ZrSn2PtSe8 (space group C2/m), +4.5% shear strain between [001] and [010] / revTPSS / theoretical band gap Eg: 0.3 eV
BaSrFeBiO6 (space group F-43m), at 4 GPa / optB86b-vdW (remark: not the ground state) / net magnetic moment μ: 0.3 μ_B/atom
InAlSb2 (space group Cm), +1% uniaxial strain along [001] / DFT-PBEsol / volume: 32 Å^3/atom
VCoAs (space group Pnma) / DFT-PBE / lattice constant a: 6.023 Å / unit-cell parameter b: 3.727 Å / unit-cell parameter c: 6.912 Å